## hydrogen-occupied oxygen vacancy (one H) in a-In-Ga-Mg-O, metal atomic ratio In:Ga:Mg = 1:1:1, H bound to a pair of In atoms at distances of 1.92 and 2.05 Å, q = 0, no O closer to H than the one at 2.53 Å
r²SCAN results
remark: a learned potential made the glass
Bader charge of H: -0.46 e